At the GGA-PBE level, Cu3Al (space group P4/mmm) (-3% uniaxial strain along [001]) shows a cell volume per atom of 12.6 Å3/atom.

At the GGA-PBE level, copper(I) fluoride (space group P63mc, No. 186) shows a cell volume per atom of 12.0 Å3/atom.

At the PET-OMAD-S (machine-learned potential) level, NbWMo5 (space group Fmm2) (-1.6% uniaxial strain along [001]) shows a cell volume per atom of 15.6 Å3/atom.

At the GGA-PBEsol level, BaSrHf2O6 (space group P4/mmm, No. 123) (-0.8% [100] uniaxial strain) shows a cell volume per atom of 14.0 Å3/atom.